orthorhombic Zr₂CSi (Pmc2₁, #26) by DFT (r2SCAN) → formation energy per atom -0.52 eV per atom
triclinic Hf₂CN (P1̄, #2) by DFT (r2SCAN) → unit cell dimension a 3.244 Å, cell parameter along the b axis 5.613 Å, c-axis lattice parameter 5.616 Å
RuAuGe2 (Pmn21), (100) surface, 7.3 Å film by DFT (PBEsol) → γ_surf 1.39 J/m^2
monoclinic MoW₂S₆ (Cm, #8), isolated sheet, 1L nanosheet by vdW-DF-cx → E_vac − E_VBM 5.97 eV
tetragonal Al₂CuCo (P4/mmm, #123) by SevenNet-0 (machine-learned potential) → frequency of the lowest Γ-point optical mode (negative values denote imaginary frequencies) 97.07 cm-1
SiGe (P3m1), C substituting for Ge (next to 3 Ge and 1 Si), 1 in 27 by DFT-LDA (remark: doubtful: the k-points may have missed a band edge, or a crossing of bands) → calculated largest energy gap near the Fermi level 0.521 eV, calculated gap between the highest occupied and lowest unoccupied levels 0.521 eV; vs experimental value: Si0.5Ge0.5 (alloy, amorphous): optical gap = 1.43 eV (film, hydrogenated a-Si,Ge:H, about 50 at.% Ge, magnetron sputtered, Tauc plot)
rhombohedral PdCo(112̄0) surface (R3̄m, #166), 5.4 Å thick layer by DFT (PBE) → magnetic moment per atom 1.13 Bohr magnetons per atom
trigonal WSTe (P3̄m1, #164), isolated sheet, 1L nanosheet by PET-OMat-S (machine-learned potential) (remark: doubtful: it includes the strain energy of another functional's geometry) → formation energy per atom -0.39 eV per atom
tetragonal TaScBa₂O₆ (P4/mmm, #123), neutral barium vacancy, 30-atom supercell, elemental reference states by DFT (PBE) → energy of formation 8.01 eV
FeB-type titanium monosilicide(010) surface (Pnma, #62), 7.2 Å thick layer by RPBE → electronic DOS in a window of about ±0.2 eV centered on the Fermi energy 0.647 states/eV per atom
cubic strontium titanate, niobium-for-titanium substitution, substituted fraction x = 1/7 by DFT (PBEsol) → calculated largest energy gap near the Fermi level 1.978 eV, calculated gap between the highest occupied and lowest unoccupied levels 0.000 eV; vs experimental value: undoped SrTiO3 (Pm-3m): band gap = 3.22 eV
SnPtS4 (P2/m), neutral S-on-Pt antisite, under -2.25% of biaxial strain in the (001) plane ({10-10} on the underlying hexagonal axes), 24-atom cell by HSE06@PBE → calculated largest energy gap near the Fermi level 1.376 eV, calculated gap between the highest occupied and lowest unoccupied levels 1.376 eV
tetragonal TiCu₄S₄(001) surface (I4̄2m, #121), 5.3 Å thick layer by DFT (PBE) → mean nearest-neighbor separation 2.222 Å, film thickness (nucleus to nucleus) 2.931 Å, closest atom–atom distance 2.144 Å
tetragonal Pb₂SnSr (P4/mmm, #123) by DFT (PBE) (remark: doubtful) → electronic DOS in a window of about ±0.4 eV centered on the Fermi energy 0.494 states/eV per atom
Au (Fm-3m) by DFT (r2SCAN) → unit cell dimension a 4.127 Å, volumetric mass density 18.61 g/cc, mean nearest-neighbor separation 2.918 Å, closest atom–atom distance 2.918 Å; vs experimental value: a = 4.07 Å (cubic), density = 19.3 g/cm³ (pure)
cubic CoFe₇ (Im3̄m, #229) by rVV10 → electronic DOS in a window of about ±0.4 eV centered on the Fermi energy 0.843 states/eV per atom, spin polarization around the Fermi energy 17.89 %, maximum local spin moment 2.397 μ_B
orthorhombic lead iodide (PbI₂) (Cmce, #64), isolated sheet, 4L by rev-vdW-DF2 → effective mass of electrons 0.25 m_e
Cd4Mg4Se3Te5 (Pm) by PET-OMat-S (machine-learned potential) → Debye temperature from elastic constants 180.8 K
MoCrAl (I4mm) by DFT (PBE) (remark: doubtful) → unit cell dimension a 3.098 Å, c-axis lattice parameter 8.861 Å, volumetric mass density 6.830 g/cc, mean nearest-neighbor separation 2.570 Å, closest atom–atom distance 2.516 Å
Ge11Si (P3m1), neutral Cu interstitial, 36-atom cell by DFT (PBE) (remark: doubtful) → total magnetization of the cell 0.245 μ_B, maximum local spin moment 0.069 μ_B
PdNi (P-6m2) by DFT (PBEsol) → volume per atom 12.7 Å^3/atom
orthorhombic ZnCu₃(110) surface (Pmmm, #47), 6.3 Å thick layer by DFT (PBEsol) → calculated electronic band gap 0.00 eV
m-lithium zirconate(010) surface, 13.6 Å thick layer by DFT (PBE) → E_vac − E_VBM 5.38 eV
Hf3ZrO8 (Amm2), Nb substituting for Hf (site 1 of 2), 1 in 6 by DFT (PBEsol) → total magnetization of the cell 0.999 μ_B
orthorhombic GeSiO₄ (Cmmm, #65), fluorine-for-oxygen substitution (next to 1 Ge and 2 Si), substituted fraction x = 1/16 by DFT (PBEsol) (remark: doubtful) → substitution energy 2.09 eV
beta-tin(100) surface (I4₁/amd, #141), 8.7 Å thick layer by DFT-LDA → work function 4.47 eV; vs experimental value: work function = 4.4 eV ((100) face)
rhombohedral scandium aluminate (ScAlO₃) (R3c, #161) by MACE-MPA-0 (machine-learned potential) → Voigt–Reuss–Hill shear modulus 102.8 GPa, E_VRH 259.0 GPa, elastic stiffness c11 367.7 GPa, elastic stiffness c12 159.9 GPa, elastic stiffness c13 91.52 GPa, elastic stiffness c33 249.0 GPa; vs experimental value: ScAlO3 (perovskite, Pnma): shear modulus = 140 GPa (isotropic aggregate)
Si4H, sheet by DFT (PBEsol) → calculated electronic band gap 0.90 eV
alpha-quartz germanium dioxide(0001) surface, 5.8 Å thick layer by DFT (PBEsol) → electron affinity 6.35 eV
L10 NiFe (P4/mmm), (110) surface, 7.1 Å film by DFT (PBE) (remark: doubtful: the k-mesh, or the interpolation on it, may be too coarse) → electronic DOS in a window of about ±0.2 eV centered on the Fermi energy 1.085 states/eV per atom, spin polarization around the Fermi energy -71.37 %
cubic LiNa₃H₄ (Pm3̄m, #221) by DFT (PBEsol) → isotropic aggregate VS 4.205 km s⁻¹, Debye temperature from elastic constants 594.8 K
cubic CoTi(110) surface (Pm3̄m, #221), 12.5 Å thick layer by DFT (PBEsol) → γ_surf 1.98 J/m^2